Calculated properties

| compound | space group | system | theory | remark | result |
|---|---|---|---|---|---|
| wurtzite ZnO | P63mc | Li on Zn's site next to a vacancy of O, charge 0, spin 1/2, about Cs symmetry, nucleus: Zn with 3 O at 1.93 to 1.94 Å, 3.27 Å from the atom with the most spin | PBEsol on HSE06 geometries | this charge is never the stable one; the isotropic part lacks core polarization | ⁶⁷Zn Fermi contact parameter a 79.6 MHz; ⁶⁷Zn anisotropic hyperfine constant b (A∥ = a + 2b) 5.25 MHz |
| SrF₂(111) | - | reaction SrBr* + F* + HBr(g) → SrBr2* + HF(g) at a top Sr atom (originally bonded to 7 F), cell area 1.29 nm² | HSE06-D3(BJ)//r²SCAN+rVV10 | not checked against measurements; a state may be metastable | ligand-uptake reaction energy -0.36 eV |
| amorphous indium gallium zinc oxide with an atomic ratio of In:Ga:Zn = 2:1:3 | - | In atom (bonded to 6 O; 3.95 Å from the defect) at an O vacancy holding two H (charge +2; as one H on metal and a hydroxyl; the missing O was bonded to 1 Ga and 3 Zn; nearest metals Zn at 1.9 Å, Zn at 2.0 Å, Zn at 2.3 Å, Ga at 3.1 Å and Zn at 3.4 Å) | r2SCAN | not checked against measurements; a learned potential made the glass; without the cell's charged background, about 0.2 eV higher per unit of positive charge; with the core hole its sign may differ | initial-state In 1s core-level binding energy shift relative to the In average in the defect-free film 0.16 eV; initial-state ΔBE(In 1s) vs. the same atom without the defect -0.04 eV |
| α-cristobalite SiO₂(101) surface with 4.9 single silanol groups/nm² | - | reaction O-Si(NCO)3* + NH3 → O-Si(NCO)2(NH2)* + HNCO (co-reactant's ligand exchange; following O-H* + Si(NCO)4 → O-Si(NCO)3* + HNCO; the grafted Si is bonded to one O of the surface), simulation cell of area 1.63 nm² | RPBE//r²SCAN+rVV10 | not checked against measurements; the reference surface relaxed to a lower form | energy of adsorption of the unreacted species (exothermic taken as negative) -0.08 eV; ΔE_rxn (separated reactants → separated products, best site found) 0.03 eV |
| bixbyite Y₂O₃ | - | vanadium-for-Y substitution, most stable geometry for each charge state | r2SCAN | the supercell may bias an open shell's anisotropy; not checked against measurements | lowest of the three principal elastic dipole components, charge -1, Fermi level pinned to the VBM (positive = lattice dilation) -6.0 eV; elastic dipole tensor, middle principal component, q = -1, EF at VBM, positive if the defect expands the lattice -6.0 eV; largest elastic dipole eigenvalue at charge -1, Fermi energy at the valence-band maximum (positive if the lattice expands) -3.0 eV |
| rock salt MgO | - | point defect Hf_Mg, charge 0, spin 1, about C2h symmetry, nucleus: O with 6 Mg at 2.10 to 2.11 Å, 3.64 Å from the atom with the most spin, mean of 4 alike | HSE06 | - | ¹⁷O Fermi contact term -7.05 MHz; anisotropic ¹⁷O hyperfine coupling constant b (A∥ = a + 2b) -0.40 MHz; ¹⁷O NQCC 0.18 MHz; EFG asymmetry parameter η 0.41; spin density integrated over the atom's Voronoi cell 0.009 electrons; s-orbital spin population in the atom's PAW sphere 0.001 electrons |
| cleavage of the Ge-H bond of Ge(SiH₃)₃-H (a cluster model of SiGe) by OH⁻ with N(CH₃)₄⁺ in aqueous solution | - | adduct-free direct pathway, 1 M etchant as a preformed complex, 3 added explicit waters | ωB97M-V/C-PCM//B3LYP-D4 | this method missed its lab check; the change with temperature is unreliable; rough, as its top isn't a saddle; ωB97M-V's barriers for Ge and SiGe are far above those from measured etch rates | base-10 logarithm of the per-bond Eyring rate in s⁻¹ at 80 °C and a pre-associated etchant concentration of 1 mol L⁻¹ -6.3 |
| hydroxyl-covered (0001) face of alpha-Al₂O₃ with 15.3 bridged OH groups/nm² | - | band of the O-H stretch of hydrogen-bonded OH bonded to two Al (3 modes per cell) at the reacting site after the step O-H* + SiCl4 → O-SiCl3* + HCl, simulation cell of 1.4 nm² | r²SCAN+rVV10 | such values missed their lab check in r2SCAN+rVV10; the product may have lower forms | harmonic freq. (intensity-weighted avg.) 3792 cm-1; harmonic freq. (deuterated, H → D) 2761 cm-1 |
| V_Ge near the GeO₂/Ge(001) interface | - | 5.1 Å into the Ge from interface 1, at a site bonded to 4 Ge | HSE06 | one site in one model; not converged with the cell's size; this method missed its lab check | (0/-1) charge transition level above the Ge VBM 0.15 eV; CTL (0/-1) depth below the Ge CBM 0.52 eV; (0/-1) charge transition level above the VBM of amorphous GeO₂ 3.68 eV; thermodynamic transition level (0/-1), energy below the conduction band minimum of amorphous GeO₂ 1.50 eV; (-1/-2) charge transition level above the Ge VBM 0.23 eV; CTL (-1/-2) depth below the Ge CBM 0.43 eV |
| initially clean Mo(110) with 3.6 H atoms added per nm² | - | recoil ejection of MoH from the surface, MoH incl. shared ligands, outward surface-normal recoil of 8.011 eV (one trajectory), 10 Mo-Mo and 2 H-Mo surface bonds, Mo 1.07 Å below the top atom, 0.84 nm² cell, 0 K, fragment: kicked atoms plus attached ligands, detached ones removed | r²SCAN molecular dynamics | - | upward displacement of the departing fragment at t = 13.99 fs 0.54 Å; upward displacement of the departing fragment at t = 27.19 fs 1.01 Å; upward displacement of the departing fragment at t = 42.59 fs 1.50 Å; upward displacement of the departing fragment at t = 62.39 fs 2.05 Å; upward displacement of the departing fragment at t = 82.19 fs 2.51 Å; upward displacement of the departing fragment at t = 108.59 fs 3.01 Å |
| monoclinic HfO2 | P21/c | Sr on Hf's site next to Ta on Hf's site, charge -2, spin 1/2, about C1 symmetry, nucleus: O with 1 Ta at 2.04 Å and 2 Hf at 2.06 to 2.12 Å, 2.04 Å from the atom with the most spin | DD-PBE0 on HSE06 geometries | - | ¹⁷O Fermi contact term 3.50 MHz; anisotropic ¹⁷O hyperfine coupling constant b (A∥ = a + 2b) -3.44 MHz; spin density integrated over the atom's Voronoi cell 0.038 electrons |
| a shorted capacitor of polar (Pca21) Hf0.5Zr0.5O2 (001) between O-ended RuO2(100) electrodes | - | 8 cation planes thick, ordered alloy, rutile RuO2 strained to fit the film, abrupt single-domain model, polarization counted from cubic fluorite, with 1 O added for each outermost cation at its top interface, at the bottom electrode | PBEsol with a finer k-mesh on r²SCAN+rVV10 geometries | the same calculation in r2SCAN+rVV10 missed its lab check; carriers spilled into the film in r2SCAN+rVV10, so barriers and fields reflect a pinned band edge, not the interface; sensitive to spin; includes any change in the interface's bonding | ΔΦB for electrons (P away from electrode − P toward electrode) 1.39 eV |
| atomic I adsorbed on Si-terminated C54-TiSi2(111) precovered with 3.9 (Cp) per nm² | - | A = 1.82 nm² | rev-vdW-DF2 | this method missed its lab check on clean surfaces; the surface itself rearranges; the layer has a lower arrangement that the search missed | adsorption energy, with more negative values meaning stronger binding -2.14 eV |
| complex of MoO₂(C₂H₅)₂ with Zn(C₂H₅)Cl formed when MoO₂(C₂H₅)Cl and Zn(C₂H₅)₂ exchange ligands in the gas phase | - | singlet state | ωB97X-V | - | Mo–C distance for the extra bond between the two reactants 2.58 Å; Mayer bond order (MBO) of the additional Mo–C bond linking the reactants 0.20; Mo–H distance for the extra bond between the two reactants 2.20 Å; Mayer bond order (MBO) of the additional Mo–H bond linking the reactants 0.17; O–Zn distance for the extra bond between the two reactants 2.02 Å; Mayer bond order (MBO) of the additional O–Zn bond linking the reactants 0.38 |
| Ge(110) slab with H atoms on the remaining surface sites | - | band of the scissor of AsH2 bonded to Ge (one mode per cell) at the reacting site after the step AsH3(g) → AsH2* + H* (at two bonded surface atoms (bare Ge and bare Ge)), simulation cell of 1.4 nm² | rev-vdW-DF2 | not checked against measurements; the product may have lower forms | IR intensity per cell from the dynamic dipole normal to the surface 0.0 km/mol |
| In-Ga-O in the amorphous phase (In:Ga at. ratio 1:2) | - | O atom (bonded to 3 In; to 3 In and 1 Ga without the defect; 2.59 Å from the defect) at interstitial H (charge -1; as a hydroxyl; nearest metals Ga at 2.3 Å, In at 2.5 Å, In at 2.5 Å, In at 2.8 Å and Ga at 3.1 Å) | HSE06 on r²SCAN geometries | such values missed their lab check; a learned potential made the glass; metals trap two of the electrons, and in HSE06 such forms are almost never as stable as charge +1; includes a lasting rearrangement of the glass | electric quadrupole coupling constant C_Q of the O-17 nucleus 4.88 MHz |
| bare TiN(100) | - | Al atom (in CH3AlCl; bonded to C and Cl, and to N and Ti of the surface) of the adsorbed product of the step AlMe2Cl → AlMeCl* + Me*, coverage 0.86 per nm² | PBEsol ΔSCF on r²SCAN+rVV10 geometries | not checked against measurements; the program warned about the relaxation's electronic state; the product may have lower forms | Al 2p3/2 CLS (reference: Al bonded to 2 C and Cl in AlMe2Cl gas, WF of the adsorbate-free surface added) -4.51 eV |
| monoclinic ZrO₂ | - | Mg_Zr–Si_Zr center, charge -1, spin 1/2, about C1 symmetry, nucleus: Zr with 7 O at 2.09 to 2.19 Å, 2.09 Å from the atom with the most spin | PBEsol on HSE06 geometries | this charge is never the stable one; the isotropic part lacks core polarization | ⁹¹Zr dipolar hyperfine term T (A∥ = a_iso + 2T) 0.26 MHz |
| Mg impurity at the Σ9 (114)[11̄0] symmetric tilt grain boundary in face-centered cubic Ir | - | areal solute density 1/1.25 nm⁻² | r2SCAN | only its sign was checked against measurements; the parted cell's thin grains changed as it relaxed | solute-induced change in the work of separation per solute atom in the Rice-Wang model, lowest-energy site on either fracture surface (negative = embrittling) -0.70 eV; areal change in separation energy caused by the solute, for the most favorable site on either fracture surface -0.09 J/m2 |
| SiH2Cl2 adsorbed on Co/Si-terminated CoSi(100) precovered with 4.3 PF3 per nm² | - | 1.17 nm² cell | rev-vdW-DF2 | this method missed its lab check on clean surfaces; an adsorbed state may be short-lived; it may split as it lands | change in E_ads with respect to the pristine surface (positive = less strongly bound) 0.78 eV |
| amorphous WO3 | - | reaction W-O + H2O → W-OH + H-O of one molecule with one W-O bond, at one 1.84 Å bond picked for a low product, with the attacked W bonded to 4 O, and the leaving O to 2 W at an angle of 122° to the bond | transition-state theory on r²SCAN+rVV10 | not checked against measurements; a learned potential made the glass; other bonds change too; its cells are open ones, with large voids; may be several orders of magnitude too high; the search is unsure in glasses with a metal; no tunnelling or back reaction | log₁₀ k (k in s⁻¹, from the reactant complex, 25 °C) 5.3; log10 of the number of reactions per bond per second at 25 °C when equilibrated with the gas at 1 bar 5.2 |
| In-Zn-O in the amorphous phase (In:Zn at. ratio 1:2) | - | Zn atom (bonded to 4 O at 1.91 to 1.97 Å), quenched structure 4, no defects | r2SCAN | such values missed their lab check; a learned potential made the glass | C_Q (e²qQ/h) of ⁶⁷Zn 20.2 MHz; EFG asymmetry parameter η 0.52 |
| Ti₂N | P4₂/mnm | point defect Fe_Ti | RPBE on r²SCAN geometries | - | μ(Fe) 2.05 μ_B |
| single C atom adsorbed on the distorted bare (100) surface of cubic TaN | - | - | rev-vdW-DF2 | not checked against measurements; a soft, vacancy-free slab, unlike the real crystal; one such structure, met by chance | adsorption energy from the free atom, once it has entered or rearranged the surface -7.311 eV |